DFT results

tetragonal Cu2MoSe4 in I-42m
functional: an optimally tuned hybrid (PBE-based)
tuned short-range Fock exchange fraction α: 21.3 %
spatial spread of the Wannier orbital on which the hybrid functional is tuned: 2.88 Å²

monoclinic Na5LiO3 in C2/m
functional: PBE
magnetic moment per atom: 0.00 μB per atom

tetragonal Li2Ba(O2)2 in I-42d
functional: r2SCAN
density: 3.77 g/cc
E_coh: 3.98 eV/atom

monoclinic RbCrH2O in C2
functional: r2SCAN
volume per atom: 14.1 A^3/atom